[DFT (r2SCAN)] YScGa2O6 in P-3m1, +1.5% biaxial strain in the (10-10) plane: direction-averaged hole mass mh (harmonic mean) = 1.210 m_e, strain energy = 4.246 meV per atom, average in-plane normal stress (+ tensile, − compressive) = 4.118 GPa